DFT results

crystal  symmetry  case  theory  remark  result
rock salt scandium monoselenide  Fm-3m, No. 225  N at the Se position, 1 in 16  r2SCAN+SOC  -  near-Fermi-level density of states (DOS, window half-width ≈ 0.4 eV) 0.593 states/eV per atom
NbNiGe  Pnma, No. 62  -  WC  -  near-Fermi-level density of states (DOS, window half-width ≈ 0.4 eV) 0.627 states/eV per atom
WTiMo2Se7S  P1, No. 1  far pair  r2SCAN  -  near-Fermi-level density of states (DOS, window half-width ≈ 0.4 eV) 0.327 states/eV per atom
YV2Pd9  P4/mmm, No. 123  neutral vanadium on the Pd site (site 3 of 4), 24-atom cell  r2SCAN  -  near-Fermi-level density of states (DOS, window half-width ≈ 0.4 eV) 0.677 states/eV per atom; DOS spin polarization near EF 54.46 %; net spin magnetic moment per cell 9.147 μ_B; largest atomic spin magnetic moment 1.988 μ_B
UWB4  Cmmm, No. 65  -  r2SCAN  -  near-Fermi-level density of states (DOS, window half-width ≈ 0.4 eV) 0.477 states/eV per atom; DOS spin polarization near EF 27.27 %; largest atomic spin magnetic moment 1.736 μ_B
WTi2SiC4  P3m1, No. 156  Ta at the W position, 1 in 4  PBEsol  -  near-Fermi-level density of states (DOS, window half-width ≈ 0.4 eV) 0.271 states/eV per atom
gamma-titanium monoaluminide  -  Cd at the Al position, 1 in 16  r2SCAN  -  near-Fermi-level density of states (DOS, window half-width ≈ 0.4 eV) 0.836 states/eV per atom
dicobalt nitride  Pbcn, No. 60  neutral Co vacancy, 24-atom cell  HSE06  -  near-Fermi-level density of states (DOS, window half-width ≈ 0.4 eV) 0.422 states/eV per atom
A15 Nb3Si  Pm-3n, No. 223  Re at the Nb position, 1 in 24  r2SCAN  -  near-Fermi-level density of states (DOS, window half-width ≈ 0.4 eV) 0.947 states/eV per atom
Ca2Ag2Al3Ga3  C2, No. 5  -  LDA  -  near-Fermi-level density of states (DOS, window half-width ≈ 0.4 eV) 0.333 states/eV per atom
BaRh3Ge2  P6/mmm, No. 191  As at the Ge position, 1 in 12  HSE06  -  near-Fermi-level density of states (DOS, window half-width ≈ 0.4 eV) 0.258 states/eV per atom
plutonium(III) hydride  P-3m1, No. 164  -  HSE06  -  near-Fermi-level density of states (DOS, window half-width ≈ 0.4 eV) 0.015 states/eV per atom; largest atomic spin magnetic moment 4.052 μ_B
PtTe  R-3m, No. 166  Ir at the Pt position, 1 in 14  r2SCAN  -  near-Fermi-level density of states (DOS, window half-width ≈ 0.4 eV) 0.447 states/eV per atom
Nb2V5Mo5  C2/m, No. 12  neutral vanadium on the Nb site, 36-atom cell  r2SCAN  -  near-Fermi-level density of states (DOS, window half-width ≈ 0.4 eV) 0.911 states/eV per atom
MgLaRhSi2  I-4m2, No. 119  Sn at the Si position, 1 in 10  r2SCAN+SOC  -  near-Fermi-level density of states (DOS, window half-width ≈ 0.4 eV) 0.471 states/eV per atom
Hf2Ti2VN5  R-3m, No. 166  neutral Hf on the Ti site, 40-atom cell  HSE12  -  near-Fermi-level density of states (DOS, window half-width ≈ 0.4 eV) 0.275 states/eV per atom
MnAuCuAl  F-43m, No. 216  -  PBEsol  doubtful  near-Fermi-level density of states (DOS, window half-width ≈ 0.4 eV) 0.343 states/eV per atom; DOS spin polarization near EF -19.16 %
FeAl6  Cmcm, No. 63  -  mBEEF  -  near-Fermi-level density of states (DOS, window half-width ≈ 0.4 eV) 0.307 states/eV per atom
GeSi13C2  Cm, No. 8  neutral C on the Si site (site 6 of 10), 32-atom cell  rSCAN  -  near-Fermi-level density of states (DOS, window half-width ≈ 0.4 eV) 0.085 states/eV per atom
ZrVRh6  P4/mmm, No. 123  W at the vanadium position, 1 in 4  PBEsol  -  near-Fermi-level density of states (DOS, window half-width ≈ 0.4 eV) 0.720 states/eV per atom
Hf4MoC3N2  R-3m, No. 166  O at the N position, 1 in 6  LDA  -  near-Fermi-level density of states (DOS, window half-width ≈ 0.4 eV) 0.272 states/eV per atom
Zr2Ta2WC5  Cm, No. 8  neutral Zr vacancy (site 1 of 2), 30-atom cell  r2SCAN+rVV10  -  near-Fermi-level density of states (DOS, window half-width ≈ 0.4 eV) 0.223 states/eV per atom
NiCu5Al4  P3m1, No. 156  -  LDA  -  near-Fermi-level density of states (DOS, window half-width ≈ 0.4 eV) 0.495 states/eV per atom
Y6FeIn2  P-62m, No. 189  Al at the In position, 1 in 6  r2SCAN  -  near-Fermi-level density of states (DOS, window half-width ≈ 0.4 eV) 0.828 states/eV per atom; DOS spin polarization near EF 25.02 %; net spin magnetic moment per cell 3.967 μ_B; largest atomic spin magnetic moment 2.673 μ_B
Zr5CoSb3  P63/mcm, No. 193  Ti at the Zr position (17-fold site), 1 in 20  r2SCAN+rVV10  -  near-Fermi-level density of states (DOS, window half-width ≈ 0.4 eV) 0.654 states/eV per atom
La9ScSn2  P4/mmm, No. 123  neutral La vacancy (site 3 of 4), 24-atom cell  HISS  -  near-Fermi-level density of states (DOS, window half-width ≈ 0.4 eV) 1.017 states/eV per atom
nickel  -  substitutional Mg, 1 in 27  HSE06  -  near-Fermi-level density of states (DOS, window half-width ≈ 0.4 eV) 0.248 states/eV per atom; DOS spin polarization near EF -34.79 %; net spin magnetic moment per cell 22.13 μ_B; largest atomic spin magnetic moment 0.992 μ_B
VMo3  Fm-3m, No. 225  Cr at the vanadium position, 1 in 8  HSE06  -  near-Fermi-level density of states (DOS, window half-width ≈ 0.4 eV) 0.415 states/eV per atom
MnPtCu2  P4/mmm, No. 123  neutral Mn on the Pt site, 32-atom cell  LDA  -  near-Fermi-level density of states (DOS, window half-width ≈ 0.4 eV) 0.557 states/eV per atom; DOS spin polarization near EF -29.40 %; net spin magnetic moment per cell 36.23 μ_B; largest atomic spin magnetic moment 3.669 μ_B
Y2Ni3ZnGa4  P-4m2, No. 115  neutral Zn on the Ni site (4-fold site), 30-atom cell  HSE06  -  near-Fermi-level density of states (DOS, window half-width ≈ 0.4 eV) 0.440 states/eV per atom
MnFe3Si8  P4/mmm, No. 123  -  LDA+SOC  -  near-Fermi-level density of states (DOS, window half-width ≈ 0.4 eV) 0.480 states/eV per atom; largest atomic spin magnetic moment 0.141 μ_B; maximum absolute local orbital moment 0.000 μ_B
Ru3NiAl4  Pmmm  Co substituting for Ni, 16.7% Co  optB88-vdW  -  near-Fermi-level density of states (DOS, window half-width ≈ 0.4 eV) 0.571 states/eV per atom